Simulation summary

MACE-MPA-0 (machine-learned potential) run on ordered Cd0.6Zn0.2Hg0.2Se0.8Te0.2 (Cm, no. 8) finished: Hill shear modulus = 14.58 GPa, VRH Young's modulus = 39.03 GPa, maximum phonon frequency at Γ (simulation cell) = 188.8 1/cm, mixing energy relative to Cd3Hg2Se4Te and Cd3Zn2Se4Te in the Cm structure = 5.556 meV/atom, Poisson's ratio from the Hill-averaged bulk and shear moduli = 0.338, longitudinal sound speed in the polycrystalline material = 3.220 km/s
HISS run on ordered Mo0.25W0.75O2 (Pm-3m, no. 221) finished: Hill shear modulus = 205.7 GPa, VRH Young's modulus = 513.3 GPa, maximum phonon frequency at Γ (simulation cell) = 752.3 1/cm, largest local spin magnetic moment μ_spin = 1.512 μ_B, Poisson's ratio from the Hill-averaged bulk and shear moduli = 0.247, longitudinal sound speed in the polycrystalline material = 7.487 km/s